Ti6PdSn in Pm-3 was studied in r²SCAN, where its atomic volume equals 16.9 Å3/atom.

Within r²SCAN, LaSc5In4 in P4/mmm, tetragonal is found to have an atomic volume of 23.9 Å3/atom.